DFT results

Q: What does PBEsol give for the (1 0 0) Cd2ZnS2Se surface (space group Imm2) (t_film = 8.1 Å)?
A: The mean distance to the nearest neighbour is 2.373 Å, the distance between the film's outermost nuclei is 6.537 Å and the shortest distance between two atoms is 2.248 Å.

Q: What does HSE06 give for Cd2TiSnO6 (space group R3)?
A: The theoretical widest gap near the Fermi level is 3.768 eV and the theoretical gap between filled and empty levels is 3.768 eV.

Q: What does HSE06@PBE give for the (110) surface of 3C-SiC (space group F-43m) (12.4 Å film, hydrogen-capped)?
A: The ionization energy is 5.67 eV.

Q: What does PBE+D3(BJ) give for a Bi(Se) center in WMoS3Se (space group P3m1) (1-in-4 replacement)?
A: The substitution energy is 2.10 eV.

Task: estimate the WC result for the (1 1 0) CaSO4 surface (space group F-43m) (t_film = 9.1 Å).
Answer: electron affinity 2.44 eV

Task: estimate the HSE06 result for a (001) film of PbSe (about 9 Å thick, with Ba for the outermost Pb).
Answer: theoretical band gap 1.84 eV

Q: What does GW (G0W0@PBEsol) give for ferroelectric LiNbO3 (space group R3c)?
A: The theoretical band gap is 5.07 eV.
Measurements on it find a band gap of 4.0 eV (approximate).

Q: What does HSE06@PBE give for the (11-20) Ca2NBr surface (space group R-3m) (t_film = 5.5 Å)?
A: The theoretical smallest direct gap is 1.573 eV.

Q: What does PBEsol give for AlGaAs2 (space group P4/mmm)?
A: The density is 5.572 g/cm³, the mean distance to the nearest neighbour is 2.636 Å, the mean distance from Al to its 6 nearest neighbours is 2.638 Å and the mean distance from Ga to its 6 nearest neighbours is 2.638 Å.

Task: estimate the PBE+D3(BJ) result for a nanosheet of Hf3ZrN4Cl4 (space group Cm) (2 layers thick).
Answer: cleavage energy 0.29 J/m2

Task: estimate the r2SCAN result for a nanosheet of Na2ReI4Br2.
Answer: largest spin moment on one atom 2.518 μB

Q: What does PET-OMat-S (machine-learned potential) give for a neutral V(Al) center (next to 11 Al and 1 Cu) in CuAl7 (space group Cmmm) (32-atom supercell, Cu-rich conditions)?
A: The defect formation energy is 0.42 eV.